When Ti4SiN3 in P63/mmc is calculated with DFT-r2SCAN, the ratio of the second-greatest to the greatest of the three principal plasma energies is 1, the share of sunlight that a flat surface absorbs is 35 %, the transmittance of daylight through a film 10 nm thick is 23 %, the plasmonic quality −ε1/ε2 at 532 nm is 1.046, the reflectance at 532 nm is 71 % and the contrast of the reflectance between polarisations at 532 nm is 9 points.
When CaAg<sub>10</sub>Al<sub>2</sub> in No. 71 is calculated with DFT-r2SCAN, the volume is 18.4 Å³/atom.